DFT results

When tetragonal Sr2Pd4Si3 (I-4m2) is calculated with DFT-LDA (remark: doubtful), the electronic density of states near the Fermi level (within about 0.2 eV) is 0.679 states/eV per atom.
When rhombohedral MgTi2Pt4Zn (R-3m) is calculated with optB88-vdW, the electronic density of states near the Fermi level (within about 0.2 eV) is 0.695 states/eV per atom.
We ran WC on hexagonal MnNi6Zn (P-6m2) and found that its electronic density of states near the Fermi level (within about 0.2 eV) is 0.982 states/eV per atom, its spin polarization around the Fermi energy is -37.16 % and its largest local spin magnetic moment μ_spin is 3.089 Bohr magnetons.
We ran optB88-vdW on rhombohedral Sn2Te3 (R-3m) (under biaxial strain of +3% in the (0001) plane) and found that its electronic density of states near the Fermi level (within about 0.2 eV) is 0.568 states/eV per atom.